* F-covered α-cristobalite SiO2(101), 4.9 F per nm², ligand transfer F* + HI → I* + HF, which hands I to a top Si atom (originally bonded to 3 O and 1 F), lateral cell area of 1.63 nm²: transition-state theory on r2SCAN+rVV10 (remark: this method missed its lab check on barriers) log10 of the reaction rate per free site (s⁻¹) from the gas at 1 Torr and 150 °C -18.0, log10 of the reaction rate per free site (s⁻¹) from the gas at 1 Torr and 250 °C -14.1, log10 of the reaction rate per free site (s⁻¹) from the gas at 1 Torr and 350 °C -11.4, base-10 logarithm of the forward rate constant in s⁻¹ at 150 °C, with the adsorbed state as the initial state -11.2, base-10 logarithm of the forward rate constant in s⁻¹ at 250 °C, with the adsorbed state as the initial state -6.9, base-10 logarithm of the forward rate constant in s⁻¹ at 350 °C, with the adsorbed state as the initial state -3.9